First-principles data

At the DFT (PBEsol) level, a neutral Nb vacancy (site 3 of 3) in Nb7Rh [R-3m] (32-atom cell, Rh-rich) shows a formation enthalpy of 3.29 eV. At the PET-OMat-S (machine-learned potential) level, neutral arsenic on the antimony site (AsSb) (site 3 of 4) in AsGa8Sb7 [Amm2] (32-atom cell, chemical potentials of the pure elements) shows a formation enthalpy of -0.26 eV. At the BEEF-vdW level, a neutral gold vacancy (VAu) in Au2Ta3 [I4/mmm] (supercell of 25 atoms, under tantalum-rich conditions) (remark: doubtful: it includes the strain energy of another functional's geometry) shows a formation enthalpy of 1.26 eV. According to r²SCAN+SOC, a neutral copper vacancy (VCu) (4-fold site) in Ca2Cu4LaSi4 [Immm] (33-atom cell, chemical potentials of the pure elements) (remark: doubtful: it includes the strain energy of another functional's geometry) has a formation enthalpy of 1.22 eV. At the r2SCAN meta-GGA level, a neutral vanadium vacancy (Vac_V) (site 1 of 3) in Rh5V3 [Amm2] (supercell of 32 atoms, under rhodium-rich conditions) shows a formation enthalpy of 1.16 eV. According to r2SCAN meta-GGA, a neutral oxygen vacancy (VO) (site 4 of 7) in H2O13Ti6 [C2/m] (42-atom cell, chemical potentials of the pure elements) has a formation enthalpy of 5.63 eV. According to r²SCAN+D3(BJ), neutral zinc on the ruthenium site (ZnRu) in RhRuTiZn [P4mm] (32-atom cell, chemical potentials of the pure elements) has a formation enthalpy of 0.08 eV. At the BLYP level, a neutral barium vacancy (VBa) in BaMgO8S2 [R-3] (48-atom cell, chemical potentials of the pure elements) (remark: doubtful: it includes the strain energy of another functional's geometry) shows a formation enthalpy of 10.58 eV. According to AM05, a neutral cadmium vacancy (VCd) (site 3 of 3) in Cd3S2Te2Zn [P3m1] (32-atom cell, chemical potentials of the pure elements) (remark: doubtful: it includes the strain energy of another functional's geometry) has a formation enthalpy of 2.54 eV. At the SevenNet-0 (machine-learned potential) level, a neutral carbon vacancy (VC) (site 3 of 3) in C3HfN3Nb5 [P3m1] (48-atom cell, chemical potentials of the pure elements) shows a formation enthalpy of 0.49 eV. At the r2SCAN meta-GGA level, a neutral aluminum vacancy (VAl) (site 3 of 6) in Al6Cu2NiPt [P3m1] (30-atom cell, chemical potentials of the pure elements) shows a formation enthalpy of 1.75 eV. At the PET-OMat-S (machine-learned potential) level, neutral tin on the platinum site (SnPt) in PtSSn [Pca21] (24-atom cell, chemical potentials of the pure elements) shows a formation enthalpy of 2.06 eV. At the DFT-LDA level, neutral yttrium on the aluminum site (YAl) in AlN4Sc2Y [C2/m] (32-atom cell, chemical potentials of the pure elements) (remark: doubtful: it includes the strain energy of another functional's geometry) shows a formation enthalpy of -1.93 eV. According to PET-OMat-S (machine-learned potential), a neutral silicon vacancy (VSi) (next to 8 Mo and 2 Si) in Mo4Si3Ta [C2/c] (32-atom cell, chemical potentials of the pure elements) has a formation enthalpy of 2.48 eV. According to r²SCAN+SOC, neutral bismuth on the zirconium site (BiZr) in Bi2Hf3ZnZr3 [P31m] (27-atom cell, chemical potentials of the pure elements) (remark: doubtful: it includes the strain energy of another functional's geometry) has a formation enthalpy of 2.46 eV. According to DFT (PBEsol), a neutral sulfur vacancy (VS) in C2InSZr4 [P-6m2] (32-atom cell, chemical potentials of the pure elements) has a formation enthalpy of 4.38 eV. At the DFT (PBEsol) level, a neutral C interstitial in HfRh2Zn [P4/mmm] (32-atom cell, from the pure elements) shows a formation enthalpy of 3.23 eV. According to MACE-MPA-0 (machine-learned potential), a neutral carbon vacancy (VC) in CGeSi4 [Imm2] (30-atom cell, chemical potentials of the pure elements) has a formation enthalpy of 0.45 eV. At the rev-vdW-DF2 level, a neutral scandium vacancy (VSc) (next to 2 Ge, 10 Sc and 3 Te) in Ge3Sc10Te3 [P-62m] (32-atom cell, chemical potentials of the pure elements) (remark: doubtful: it includes the strain energy of another functional's geometry) shows a formation enthalpy of 1.54 eV. According to PET-OMat-S+D3(BJ) (machine-learned potential), neutral interstitial mercury (Hg_i) in Br6Ca2Hg [C2/m] (27-atom cell, chemical potentials of the pure elements) has a formation enthalpy of 0.91 eV. At the DFT (PBEsol) level, neutral gallium on the magnesium site (GaMg) in Ga2Mg3PdY3 [P31m] (27-atom cell, chemical potentials of the pure elements) shows a formation enthalpy of -0.72 eV. At the MACE-MPA-0 (machine-learned potential) level, a neutral tin vacancy (VSn) in GeO5SnSr [C2/c] (32-atom cell, chemical potentials of the pure elements) (remark: doubtful) shows a formation enthalpy of 11.20 eV. At the PET-OMAD-S (machine-learned potential) level, a neutral hafnium vacancy (VHf) (site 3 of 3) in Hf3N8TiZr4 [Cm] (48-atom cell, chemical potentials of the pure elements) shows a formation enthalpy of 2.86 eV. At the DFT-LDA level, a neutral O interstitial in CaAlSiN3 [P21] (36-atom cell, from the pure elements) (remark: doubtful: it includes the strain energy of another functional's geometry) shows a formation enthalpy of -0.98 eV.